First-principles data

[vdW-DF-cx] CdZn₅O₆ (P31m), neutral vacant oxygen site (VO) (site 3 of 3), 36-atom cell: computed widest gap near the Fermi level = 1.415 eV, computed gap between filled and empty levels = 1.415 eV
[HSE06 hybrid DFT] Y4IrAg3 (P4/mmm): density of states within about 0.2 eV of the Fermi level = 0.629 states/eV per atom
[HISS] Mn₃B₂(101) surface (P4/mbm), 3.8 Å film (remark: doubtful: it includes the strain energy of another functional's geometry): surface energy = 2.12 J/m2
[r2SCAN meta-GGA] KLuO₂ (P6₃/mmc): hole mass (harmonic mean over directions) = 1.303 m_e